rock-salt TiN [Fm-3m], (001) surface, 14.9 Å film; CHGNet 0.3.0 (machine-learned potential); surface energy γ 0.79 J m-2